Calculated properties

PbHgTe2 (R-3m), at 3 GPa | vdW-DF-cx | density of states within about 0.2 eV of the Fermi level 0.302 states/eV per atom | mean Fermi velocity 6.753 10⁵ m/s
CoCuGeSi (Pm), +1.6% uniaxial strain along [010] | DFT-r2SCAN | density of states within about 0.2 eV of the Fermi level 0.323 states/eV per atom
Ag4As2Na (No. 166) | r2SCAN+rVV10 | density of states within about 0.2 eV of the Fermi level 0.289 states/eV per atom
YRh2Si2 (I4/mmm) | revPBE | density of states within about 0.2 eV of the Fermi level 0.424 states/eV per atom